Calculated properties

compound, symmetry, system, method, surface energy [J/m²]
PdCu6 intermetallic, No. 166, (21-37) surface, r2SCAN, 1.65
CaZn, Pm-3m, (110) surface, r2SCAN+rVV10, 0.85
scheelite-type YVO4(114), -, -, r2SCAN, 1.00
Ti4ON(310), No. 109, -, r2SCAN, 2.26
Mg2TeO5(20-1), No. 15, -, r2SCAN, 1.39
Sr5Ge3 (strontium germanide), No. 140, (001) surface, r2SCAN+rVV10, 0.84
GaTi8Nb8Sb7O48(11-2), No. 1, -, r2SCAN, 0.89
TmCuMo2O8 (thulium copper molybdenum oxide), No. 13, (010) surface, r2SCAN, 0.45